TiMoC2(11-20) surface (R-3m), 6.1 Å film by WC -> work function φ 3.97 eV
beta-Sn(110) surface, 10.5 Å film by DFT-LDA -> work function φ 4.44 eV [measured: Sn (β (white), I41/amd): work function = 4.42 eV (photoelectric)]
1T-TiSe2, nanosheet, 5 layers by DFT (r2SCAN) -> work function φ 5.47 eV
hcp Ag(0001) surface, 12.0 Å film by DFT (r2SCAN) -> work function φ 4.39 eV [measured: Ag (phase not stated): work function = 4.43 eV (approximate, surface-state dependent, photoelectric effect)]
Ti3O5 (Cmcm), (001) surface, 9.9 Å film by DFT (PBEsol) -> work function φ 3.22 eV
θ-TaN (P-6m2), (11-20) surface, 4.4 Å film by optB86b-vdW -> work function φ 4.39 eV [measured: TaN (phase not stated): work function = 4.3 eV (film, approximate, gate metal)]
BaPtSi3 (I4mm), (100) surface, 8.8 Å film by DFT (r2SCAN) -> work function φ 3.70 eV
ZrTi2N3(010) surface (Immm), 8.8 Å film by DFT (PBE) -> work function φ 2.61 eV